First-principles data

According to PBEsol at r²SCAN's lattice, F on O's site next to Ti on Hf's site in HfSiO4 (space group I41/amd) (charge 0, Cs symmetry) has a F-Si bond distance at the defect site of 1.652 angstrom.